First-principles data

Within SCAN, PtNi3Si4 (Cmc21, #36) (+2.25% shear strain between [100] and [010]) is found to have an average DOS within approximately ±0.4 eV of the Fermi level of 0.277 states/eV per atom. Within WC, MgNi2Te3 (P6322, #182) is found to have an average DOS within approximately ±0.4 eV of the Fermi level of 0.630 states/eV per atom. Sc6Ru3Ir2 (Immm, #71) was studied in LDA (VWN), where its average DOS within approximately ±0.4 eV of the Fermi level equals 0.586 states/eV per atom. Within r2SCAN, Ba3Au2Zn2P4 (P-3m1, #164) (at 6 GPa) is found to have an average DOS within approximately ±0.4 eV of the Fermi level of 0.150 states/eV per atom.